Compound; System; Method; Remark; Core-level C 1s binding-energy shift (relative to C bonded to 3 H and C in gaseous Mg(iPr-amd)2, a mean over 8 such atoms) [eV]
SiO2(101) (α-cristobalite, single SiOH: 4.9 nm⁻²); "C atom (in C16H36MgN4; bonded to 3 H and C; C-C 1.52 Å; one of 8 alike) of reacted bis(N,N'-diisopropylacetamidinato)magnesium (turned into C16H36MgN4 (with H2 from the slab, on O)), coverage 0.61 per nm²"; HSE06 ΔSCF on r2SCAN+rVV10 geometries; "not checked against measurements; other products may be lower"; 0.56